First-principles data

TiN (titanium mononitride) in Fm-3m, step along [010] on the (100) surface, one atomic layer in height, derived from (601) without reconstruction, steps separated by terraces of width 12.6 Å by LDA on rescaled PBEsol geometries (remark: rough, as it depends on the slab's thickness; such dipoles came out smaller than the few measured ones) → step dipole per period along the edge (positive values lower the work function) 0.005 D
Mo in Im-3m, step along [010] on the (100) surface, unreconstructed, one layer high, from the vicinal (501) surface with terraces 7.8 Å wide by RPBE on rescaled PBEsol geometries (remark: such dipoles came out smaller than the few measured ones) → step dipole per period along the edge (positive values lower the work function) 0.010 D
Ir (iridium) in Fm-3m, A step (close-packed, with a square microfacet) on the (111) surface, one atomic layer in height, derived from (223) without reconstruction, steps separated by terraces of width 11.0 Å by r2SCAN+rVV10 on rescaled PBEsol geometries (remark: such dipoles came out smaller than the few measured ones) → step dipole per period along the edge (positive values lower the work function) 0.133 D
Ru (ruthenium metal) in P63/mmc, step along [-12-10] on the (10-10) surface, (30-31) vicinal slab, no reconstruction, step height 1 layer, terrace width 12.7 Å, short first interlayer spacing on the terrace, second-lowest-energy step-edge termination (PBEsol), minimum coordination number 6 at Ru by RPBE on rescaled PBEsol geometries (remark: such dipoles came out smaller than the few measured ones) → step dipole per period along the edge (positive values lower the work function) 0.286 D
Al (aluminum) in Fm-3m, step along [011] on the (100) surface, one atomic layer in height, derived from (3 -1 1) without reconstruction, steps separated by terraces of width 4.3 Å by r2SCAN+rVV10 on rescaled PBEsol geometries (remark: rough, as it depends on the slab's thickness; such dipoles came out smaller than the few measured ones) → step dipole per period along the edge (positive values lower the work function) 0.043 D
CoSi2 (cobalt disilicide), B step (close-packed, with a triangular microfacet) on the (111) surface, CaF2 type, unreconstructed, intact Si-Co-Si terrace layer, step height 1 layer, vicinal plane (331), terrace width 7.6 Å, 3rd lowest-energy edge (PBEsol, midpoint μ), min. CN = 4 at Co, ΔN_Si = −1 per period vs. bulk + terraces by RPBE on rescaled PBEsol geometries (remark: such dipoles came out smaller than the few measured ones) → step dipole per period along the edge (positive values lower the work function) 0.476 D
Co in P63/mmc, open step along [1-100] on the (0001) surface, unreconstructed, one layer high, from the vicinal (11-28) surface with terraces 4.9 Å wide, mean of two alternating steps by DFT (PBEsol) (remark: such dipoles came out smaller than the few measured ones) → step dipole per period along the edge (positive values lower the work function) 0.359 D
W in Im-3m, step along [001] on the (110) surface, unreconstructed, one layer high, from the vicinal (320) surface with terraces 11.2 Å wide by LDA on rescaled PBEsol geometries (remark: such dipoles came out smaller than the few measured ones) → step dipole per period along the edge (positive values lower the work function) 0.272 D
MoSi2 (molybdenum disilicide), step along [1-11] on the (110) surface, C11b structure, unreconstructed, one layer high, from the vicinal (3 2 -1) surface with terraces 9.8 Å wide, third lowest-energy edge termination in PBEsol at midway chemical potentials, whose least coordinated atom is Mo with 5 neighbours, with 1 fewer Si atom per period than the crystal and its terraces would have by r2SCAN+rVV10 on rescaled PBEsol geometries (remark: such dipoles came out smaller than the few measured ones) → step dipole per period along the edge (positive values lower the work function) 0.405 D
RuAl (ruthenium aluminide) in Pm-3m, step along [1-10] on the (110) surface, stepped (5 5 -1) surface, 14.9 Å terraces separated by unreconstructed monolayer-high steps, edge termination favored by PBEsol at the middle of the chemical potential range, least coordinated site Al with 7 neighbors, 0.5 Al atoms per period above the bulk-plus-terrace count by r2SCAN+rVV10 on rescaled PBEsol geometries (remark: such dipoles came out smaller than the few measured ones) → step dipole per period along the edge (positive values lower the work function) 0.076 D
WSi2 (tungsten disilicide), step along [1-11] on the (110) surface, C11b structure, unreconstructed, one layer high, from the vicinal (2 1 -1) surface with terraces 5.9 Å wide, second lowest-energy edge termination in PBEsol at midway chemical potentials, whose least coordinated atom is Si with 5 neighbours, with 1 more Si atom per period than the crystal and its terraces would have by RPBE on rescaled PBEsol geometries (remark: such dipoles came out smaller than the few measured ones) → step dipole per period along the edge (positive values lower the work function) -0.594 D
Cu (copper) in Fm-3m, step along [1-12] on the (110) surface, one atomic layer in height, derived from (7 5 -1) without reconstruction, steps separated by terraces of width 6.2 Å by DFT (PBEsol) (remark: rough, as it depends on the slab's thickness; such dipoles came out smaller than the few measured ones) → step dipole per period along the edge (positive values lower the work function) 0.025 D
Rh (rhodium metal) in Fm-3m, B step (close-packed, with a triangular microfacet) on the (111) surface, one atomic layer in height, derived from (553) without reconstruction, steps separated by terraces of width 10.0 Å by DFT (PBEsol) (remark: such dipoles came out smaller than the few measured ones) → step dipole per period along the edge (positive values lower the work function) 0.200 D
NiAl in Pm-3m, step along [001] on the (110) surface, unreconstructed, one layer high, from the vicinal (430) surface with terraces 14.2 Å wide, lowest-energy edge termination in PBEsol at midway chemical potentials, whose least coordinated atom is Al with 8 neighbours, with 0.5 more Al atoms per period than the crystal and its terraces would have by r2SCAN+rVV10 on rescaled PBEsol geometries (remark: such dipoles came out smaller than the few measured ones) → step dipole per period along the edge (positive values lower the work function) 0.279 D
NiSi2, A step (close-packed, with a square microfacet) on the (111) surface, fluorite structure, unreconstructed, terrace ending in a whole Si-Ni-Si layer, one layer high, from the vicinal (335) surface with terraces 12.1 Å wide, third lowest-energy edge termination in PBEsol at midway chemical potentials, whose least coordinated atom is Ni with 4 neighbours, with 1 fewer Si atom per period than the crystal and its terraces would have by LDA on rescaled PBEsol geometries (remark: rough, as it depends on the slab's thickness; such dipoles came out smaller than the few measured ones) → step dipole per period along the edge (positive values lower the work function) 0.014 D
Al3Sc, B step (close-packed, with a triangular microfacet) on the (111) surface, L12 structure, unreconstructed, one layer high, from the vicinal (221) surface with terraces 8.3 Å wide, lowest-energy edge termination in PBEsol at midway chemical potentials, whose least coordinated atom is Sc with 7 neighbours, with 0.33 more Sc atoms per period than the crystal and its terraces would have by RPBE on rescaled PBEsol geometries (remark: such dipoles came out smaller than the few measured ones) → step dipole per period along the edge (positive values lower the work function) 0.533 D